When the Va_{N}⁰ defect (next to 1 Nb, 1 Ta and 4 Ti) in TiTaNb2N4 (P4mm, No. 99) (32 atoms per supercell, pure elements as reference) is calculated with r2SCAN, the defect formation energy is 2.66 eV.

When K3LaBr6 (R-3, No. 148) is calculated with HSE06, the calculated widest gap near the Fermi level is 5.859 eV and the calculated gap between filled and empty levels is 5.859 eV.

We ran r2SCAN on the (110) surface plane of Mg4Ag5Sn (P4/mmm, No. 123) (thickness t = 7.2 Å) and found that its work function is 4.06 eV.

When Mg2CoH5 (P4/nmm) is calculated with WC, the calculated gap between filled and empty levels is 0.156 eV.

We ran r2SCAN on the Va_{Nb}⁰ defect (site 2 of 4) in Nb7Mo (P4/mmm, No. 123) (32-atom supercell) and found that its mean outward shift of the defect site's first shell of neighbours is -0.032 Å and its largest shift of a host atom is 0.046 Å.

We ran PBEsol on Mg2Pd4In3 (P-3m1, No. 164) (remark: without LO-TO splitting) and found that its top optical phonon is 244 cm⁻¹.

We ran AM05 on the Ge_{Ru} defect in RuAl6 (Cmcm, No. 63) (1/4 substitution) and found that its density of states within about 0.4 eV of the Fermi level is 0.374 states/eV per atom.

We ran HSE06 on the Zr_{V} defect in corundum-type V2O3 (R-3c, No. 167) (1/16 substitution) and found that its net spin moment of the cell is 31 μB and its largest spin moment on one atom is 1.963 μB.